{"formula": "Cl diffusion along the Σ7 (321)[-111] symmetric tilt grain boundary in fcc Cu", "xc": "RPBE", "remark": "the same calculation in r2SCAN missed its lab check; may depend on the cell's width", "migration energy of the Cl interstitial or interstitialcy along [-111] [eV]": 0.79, "migration energy of the Cl interstitial or interstitialcy along [1-45] [eV]": 0.79}